| Compound | Symmetry | Case | measured | Theory | Result |
|---|---|---|---|---|---|
| cadmium mercury sulfide (Cd3HgS4) | P3m1 | - | - | MACE-MPA-0+D3(BJ) (machine-learned potential) | mean atomic volume 25.5 Å³ per atom |
| 2H-WSe2 | - | -1% uniaxial deformation along [1-100] | unstrained WSe2 (hexagonal, P63/mmc): a = 3.28, c = 12.98 Å, density = 9 g/cm³ | PBE+D3(BJ) | unit-cell edge length a 3.258 Å; c 12.81 Å; crystal density 9.585 g/cm³; average distance from each atom to its closest neighbor 2.529 Å; smallest first-neighbour distance of selenium 2.529 Å; distance from selenium to the furthest atom in its first coordination sphere 2.536 Å |